First-principles data

Cu2AgIn (space group F-43m, cubic) by r²SCAN (remark: without LO-TO splitting) => highest Γ-point phonon frequency 172 cm-1